Simulation summary

| Compound | Symmetry | System | Functional | Work function Φ [eV] |
|---|---|---|---|---|
| NbNiSi(100) slab | P4/nmm, No. 129 | film thickness 8.8 Å | DFT-PBEsol | 4.43 |
| FeCo4(0001) slab | R-3m, No. 166 | film thickness 8.0 Å | DFT-PBEsol | 4.41 |
| NiAl5 | P4/mmm | (110) surface, 3.9 Å film | HISS | 4.56 |
| Cs2HgF6(110) slab | Fm-3m, No. 225 | film thickness 6.4 Å | mBEEF | 7.65 |
| W6Fe7 μ phase(10-11) slab | - | film thickness 12.0 Å | DFT-PBEsol | 4.52 |
| ScNbGe(001) slab | P4/nmm, No. 129 | film thickness 14.8 Å | DFT-HSE06 | 2.56 |
| VPd(110) slab | P4/mmm, No. 123 | film thickness 7.5 Å | DFT-PBEsol | 4.45 |
| In2Se(0001) slab | P-3m1, No. 164 | film thickness 11.1 Å | rMS-RPBEl | 3.43 |
| Zr4AgZn(110) slab | P4/mmm, No. 123 | film thickness 9.2 Å | DFT-r2SCAN | 4.06 |
| GdNiAl(10-10) slab | P-62m, No. 189 | film thickness 5.9 Å | HISS | 2.77 |
| MgFe4Sn6(100) slab | I-42m, No. 121 | film thickness 9.8 Å | DFT-r2SCAN | 4.30 |
| RhCu4Al5(110) slab | P4/m, No. 83 | film thickness 4.6 Å | vdW-DF-C09 | 4.10 |